Computed values

Compound & Symmetry & Case & Theory & Remark & Result \\
\hline
As2 Mn1 S4 & C2/m & - & r²SCAN+rVV10 & - & vibrational free energy at 50 K 35 meV atom⁻¹; vibrational free energy at 100 K 31 meV atom⁻¹; vibrational free energy at 200 K 13 meV atom⁻¹; vibrational free energy at 298 K -16 meV atom⁻¹; vibrational free energy at 600 K -145 meV atom⁻¹; vibrational free energy at 1000 K -376 meV atom⁻¹ \\
C4H8Cl2CoO2 & C2/c & - & r²SCAN+rVV10 & - & mean phonon frequency ⟨ω⟩ for Co atoms 172 cm^-1; mean phonon frequency ⟨ω⟩ for H atoms 1721 cm^-1; mean phonon frequency ⟨ω⟩ for C atoms 840 cm^-1; mean phonon frequency ⟨ω⟩ for O atoms 569 cm^-1; mean phonon frequency ⟨ω⟩ for Cl atoms 167 cm^-1 \\
F1 In1 O2 Sn1 & P4mm & - & r²SCAN and r²SCAN+rVV10 & signs depend on the cell's orientation & ionic part of the EO coefficient r$_{33}$ 2.58 pm/V; ionic part of the EO coefficient r$_{51}$ -3.13 pm/V; ionic part of the EO coefficient r$_{13}$ 0.70 pm/V \\
Ag2HgSiS4 & I-42m & holes & HSE06+SOC & - & S (900 K, doping 1e+18 cm⁻³) 729 μV/K; S (900 K, doping 1e+19 cm⁻³) 531 μV/K; S (900 K, doping 1e+20 cm⁻³) 335 μV/K; S (900 K, doping 1e+21 cm⁻³) 159 μV/K \\
Cu1 In3 P2 S2 & P$\bar{4}$m2 & - & DFT-r2SCAN & - & mean force-constant self-term for Cu 44 N/m; mean force-constant self-term for In 145 N/m; mean force-constant self-term for P 173 N/m; mean force-constant self-term for S 128 N/m \\
O6 Rh2 Sr3 & R$\bar{3}$c & - & DFT-r2SCAN & - & mean force-constant self-term for Sr 121 N/m; mean force-constant self-term for Rh 401 N/m; mean force-constant self-term for O 163 N/m \\
As2 Mg1 O6 & P$\bar{3}$1m & T/K = 600 & DFT-r2SCAN & - & median group velocity of heat-carrying phonons along the direction of highest thermal conductivity 3.4 km/s; median relaxation time of heat-carrying phonons along the highest-κ direction 3.7 ps \\
C2 Ca1 N2 O2 & R3c & - & DFT-r2SCAN & - & distance to the convex hull 6 meV atom⁻¹; cohesive energy per atom 6.00 eV/atom; calculated density 2.68 g cm⁻³ \\